Simulation summary

rhombohedral ZnGa4As4S (R3m)
functional: Hartree-Fock
calculated band gap: 7.40 eV

monoclinic Y4PAsBiSb (P2/m)
functional: hybrid DFT (HSE06)
calculated band gap: 0.00 eV

tetragonal germanium diselenide (P41212)
functional: PBEsol0
calculated band gap: 2.62 eV
observed: GeSe2 (amorphous): optical gap = 2.18 eV (298 K, Tauc gap)

HgGa4Sb4S (R3m)
functional: WC
calculated band gap: 0.00 eV